First-principles data

When CaCrSi4O10 [P4/ncc] is calculated with r²SCAN+U, the free path beyond which half of the heat is carried at 300 K by the Boltzmann equation in r2SCAN+U is 2.6 nm and the share of the heat-carrying phonons' scattering that is by four-phonon collisions at 300 K by the Boltzmann equation in r2SCAN+U is 28.1 %.

We ran r²SCAN+U on triclinic Cu5Cr2O10 [P-1, No. 2] and found that its free path beyond which half of the heat is carried at 300 K by the Boltzmann equation in r2SCAN+U is 31.0 nm and its share of the heat-carrying phonons' scattering that is by four-phonon collisions at 300 K by the Boltzmann equation in r2SCAN+U is 18.5 %.

We ran r²SCAN+U on cubic MgMo2O4 [Fd-3m, No. 227] and found that its free path beyond which half of the heat is carried at 300 K by the Boltzmann equation in r2SCAN+U is 162.1 nm and its share of the heat-carrying phonons' scattering that is by four-phonon collisions at 300 K by the Boltzmann equation in r2SCAN+U is 21.1 %.

We ran r²SCAN+U on triclinic Fe8O9 [P-1, No. 2] and found that its free path beyond which half of the heat is carried at 300 K by the Boltzmann equation in r2SCAN+U is 30.2 nm and its share of the heat-carrying phonons' scattering that is by four-phonon collisions at 300 K by the Boltzmann equation in r2SCAN+U is 5.1 %.